Calculated properties

formula	space group	method	remark	enthalpy of mixing ΔH_mix from the P21/m end members SnSTe and SnSeTe [meV atom⁻¹]
Sn4Se3STe4	Cm	MACE-MPA-0 (machine-learned potential)	doubtful: it includes the strain energy of another functional's geometry	2.219